Task: estimate the PBEsol result for monoclinic Ni3 Pd1 Sc3 Ti1 in C2/c, monoclinic.
Answer: mean bond length at the Pd site for 14-fold coordination 2.896 Å and mean bond length at the Ni site for 14-fold coordination 2.892 Å